Computed values

[DFT (PBE)] Au1 Ge1 Y1(11-20) slab [P6_3mc, hexagonal], d_slab = 4.5 Å: ⟨dNN⟩ = 2.776 Å, slab thickness d between the centres of the outermost atoms = 2.528 Å, closest atom–atom distance = 2.694 Å
[DFT (r2SCAN)] zinc-blende GaAs [F-43m], neutral Ga vacancy, 32-atom cell (remark: doubtful: the moment doesn't fit the electron count, so bands are partly filled on this k-mesh): total magnetic moment per cell = 1.889 μ_B, largest single-site spin moment (m_max) = 0.134 μ_B